{"compound": "tetragonal (P42/nmc) HfO2", "system": "clamped to the polar phase's (111) plane at -1% biaxial strain, in its own lowest orientation", "method": "r²SCAN+rVV10", "remark": "this method missed its lab check", "energy relative to the polar o-phase (Pca2_1) film [meV per formula unit]": 77.4}